Compound  Symmetry  System  Method  HSE06 band gap before the G0W0 quasiparticle correction [eV]
NiN2O2F4  P-1  start: HSE06  DFT (HSE06)  2.28